Calculated properties

r2SCAN predicts that AuZn₁₁In (space group C2/m) has a real part ε_1 of the complex permittivity for 633 nm light of -37 and an ε″(633 nm) of 28.
r2SCAN gives Pt₂Au (space group P3̄m1) a real part ε_1 of the complex permittivity for 633 nm light of -17 and an ε″(633 nm) of 19.
r2SCAN gives Cu₁₂Ga₃Ge (space group P4/mmm) a real part ε_1 of the complex permittivity for 633 nm light of -16 and an ε″(633 nm) of 12.
r2SCAN gives SrSn₂Ge₂ (space group P3̄m1) a real part ε_1 of the complex permittivity for 633 nm light of 12 and an ε″(633 nm) of 28.
r2SCAN gives Mg4Cu2Ga3 (space group C2/m) a real part ε_1 of the complex permittivity for 633 nm light of -10 and an ε″(633 nm) of 24.
r2SCAN+U predicts that MgMnO₄ (space group C222₁) has a real part ε_1 of the complex permittivity for 633 nm light of 6.6 and an ε″(633 nm) of 1.8.
r2SCAN predicts that MgIrAuZn (space group Pmmm) has a real part ε_1 of the complex permittivity for 633 nm light of -2.4 and an ε″(633 nm) of 19.
r2SCAN gives Ba3Al2Sn2 (space group Immm) a real part ε_1 of the complex permittivity for 633 nm light of 7.4 and an ε″(633 nm) of 14.
r2SCAN gives Zr2SbAs (space group P63/mmc) a real part ε_1 of the complex permittivity for 633 nm light of 3.9 and an ε″(633 nm) of 17.
r2SCAN gives ScIrAl (space group Pnma) a real part ε_1 of the complex permittivity for 633 nm light of -0.22 and an ε″(633 nm) of 17.
r2SCAN gives Sc₂HfPt₉ (space group P4/mmm) a real part ε_1 of the complex permittivity for 633 nm light of 24 and an ε″(633 nm) of 32.
r2SCAN predicts that BaPdPtAl5 (space group Imm2) has a real part ε_1 of the complex permittivity for 633 nm light of -4.1 and an ε″(633 nm) of 16.
r2SCAN+rVV10 gives InSbSe₂ (space group R3̄m) a real part ε_1 of the complex permittivity for 633 nm light of -17 and an ε″(633 nm) of 38.
r2SCAN+rVV10 gives Y6Ge2Te3S (space group C2/m) a real part ε_1 of the complex permittivity for 633 nm light of 5.4 and an ε″(633 nm) of 10.
r2SCAN predicts that Ba₄Ni₃C₅ (space group C2/m) has a real part ε_1 of the complex permittivity for 633 nm light of 4.6 and an ε″(633 nm) of 9.8.
r2SCAN predicts that HfBe₅ (space group P6/mmm) has a real part ε_1 of the complex permittivity for 633 nm light of 4.1 and an ε″(633 nm) of 19.
r2SCAN gives Ru3Rh (space group P-6m2) a real part ε_1 of the complex permittivity for 633 nm light of -0.83 and an ε″(633 nm) of 55.
r2SCAN gives La₃Au₄Al₇ (space group C2/m) a real part ε_1 of the complex permittivity for 633 nm light of -4.3 and an ε″(633 nm) of 21.
r2SCAN predicts that Y2MgCo2 (space group P4/mbm) has a real part ε_1 of the complex permittivity for 633 nm light of -2.8 and an ε″(633 nm) of 21.
r2SCAN+rVV10 gives Au₂InBi₂ (space group P6₃/mmc) a real part ε_1 of the complex permittivity for 633 nm light of -16 and an ε″(633 nm) of 21.
r2SCAN gives BaY₂Rh₉ (space group R3̄m) a real part ε_1 of the complex permittivity for 633 nm light of -14 and an ε″(633 nm) of 30.
r2SCAN predicts that Mg₈Ga₂Al (space group Immm) has a real part ε_1 of the complex permittivity for 633 nm light of -27 and an ε″(633 nm) of 41.
r2SCAN gives Ti5In2Si2 (space group Cmce) a real part ε_1 of the complex permittivity for 633 nm light of 2.0 and an ε″(633 nm) of 19.
r2SCAN+rVV10 gives La₃HfSb₅ (space group P6₃/mcm) a real part ε_1 of the complex permittivity for 633 nm light of 8.2 and an ε″(633 nm) of 20.